Formula & Symmetry & System & Theory & Remark & Result & measured \\
\hline
CoTa$_{2}$O$_{6}$ (cobalt(II) tantalate) & No. 136 & - & HSE06, on the structure from r2SCAN+U & - & ε$_{inf}$ 4.80 & - \\
ZrMo2O8 & P-3m1 & - & r²SCAN & - & compression modulus 29 GPa & ZrMo2O8 (α, P-31c): bulk modulus = 17 GPa \\
zinc beryllium oxide ZnBe$_{2}$O$_{3}$ & No. 119 & temperature: 300 & r²SCAN & - & maximum directional lattice thermal conductivity at room temperature from the Boltzmann transport equation with r2SCAN 56.28 W m-1 K-1; Tr(κ$_{L}$)/3 of the isotopically pure material at room temperature (BTE, r2SCAN functional) 50.04 W m-1 K-1; relative weight of four-phonon processes in the scattering of heat-conducting phonons at room temperature (r2SCAN Boltzmann transport) 4.4 %; mean free path above which phonons carry half of the heat at room temperature (Boltzmann transport, r²SCAN) 64.5 nm; κ$_{ph}$,a (300 K, r2SCAN BTE) 56.28 W m-1 K-1; lattice thermal cond. κ$_{latt}$ ∥ b (T = 300 K, r2SCAN, Boltzmann eq.) 56.28 W m-1 K-1 & - \\
ordered In$_{0.5}$Al$_{0.5}$Sb & No. 122 & carriers: electrons & PBEsol, with HSE06's band energies & not converged & μ$_{e}$ (best axis, full e–ph matrix elements) 9800 cm2/V·s; basal-plane electron mobility (tetragonal, trigonal or hexagonal crystal) 9800 cm2/V·s; electron mobility μ$_{n}$ parallel to c (tetragonal, trigonal or hexagonal symmetry) 8800 cm2/V·s; electron weighted mobility μ$_{w}$ (mobility × DOS mass^(3/2)) 180 cm2/V·s; electron momentum relaxation time 430 fs & - \\
β-potassium silyl & No. 62 & - & HSE & - & calculated smallest valence-to-conduction band separation at the same k-point 2.83 eV & - \\
Sc$_{2}$PdB$_{3}$C$_{3}$Bi (0001) surface & No. 143 & - & r²SCAN & - & surface energy γ 1.5 J/m² & - \\
Nb$_{4}$Sr$_{2}$BaO$_{8}$Te & No. 11 & temperature: 300 & Boltzmann equation in r2SCAN & - & BTE-calculated mean phonon thermal conductivity κ$_{ph}$ at room temperature using the r²SCAN functional 7.99 W m-1 K-1; 300 K lattice thermal conductivity (LTC) in the lowest-κ direction from r2SCAN Boltzmann transport calculations 1.43 W m-1 K-1; max/min LTC anisotropy at room temperature (DFT-r2SCAN + BTE) 7.92; average phonon linewidth-to-frequency ratio at room temperature from the Boltzmann transport equation with r2SCAN 0.88 %; fraction of the phonon thermal conductivity carried by interband tunneling at room temperature (r2SCAN BTE) 3.73 % & - \\
zirconium silicide Zr$_{3}$Si$_{2}$ & No. 127 & (201) surface plane & r²SCAN & - & surface energy γ 2.0 J/m² & - \\